First-principles data

1. monoclinic V3Mo3B4 (C2, #5), Nb_V defect (6-fold site), on 1 of 9 sublattice sites: r²SCAN+rVV10 substitution energy 0.19 eV
2. orthorhombic Sr2GeTe4 (Ama2, #40), P_Te defect (site 3 of 3), on 1 of 16 sublattice sites: PET-OMAD-S (machine-learned potential) substitution energy 1.51 eV
3. monoclinic Cu2HfSe3 (P2_1/m, #11): HSE06+D3(BJ) calculated widest gap near the Fermi level 1.150 eV, calculated gap between filled and empty levels 1.150 eV
4. trigonal Al3BN2P2 (P3m1, #156): PBEsol elastic constant C33 316.9 GPa, elastic constant C44 53.96 GPa, Poisson's ratio (Hill average) 0.275, Vickers hardness (empirical estimate) 11.09 GPa, longitudinal speed of sound in a polycrystal 9.054 km/s, transverse speed of sound in a polycrystal 5.043 km/s
5. hexagonal Sc5Ge3 (P6_3/mcm, #193), Na_Ge defect, on 1 of 12 sublattice sites: MACE-MPA-0 (machine-learned potential) substitution energy 4.10 eV
6. tetragonal Ca5Bi2O2 (P4/mmm, #123): LDA volume 22.6 Å³/atom
7. monoclinic Zr2Ni2Si3 (P2_1/m, #11), Ti_Zr defect (9-fold site), on 1 of 8 sublattice sites: HSE06 density of states within about 0.4 eV of the Fermi level 0.318 states/eV per atom
8. Ti5Ru3, (110) film, about 9 Å thick, with Fe for the outermost Ru: HSE06 density of states within about 0.2 eV of the Fermi level 0.478 states/eV per atom